Simulation summary

Compound, Theory, Remark, Overall spin moment when the charge is -2 [Bohr magnetons]
Mo-substitutional Au in freestanding ML 2H-MoTe₂, HSE, "may be a broken-symmetry spin state; such sites, shapes and spins missed their lab check", 1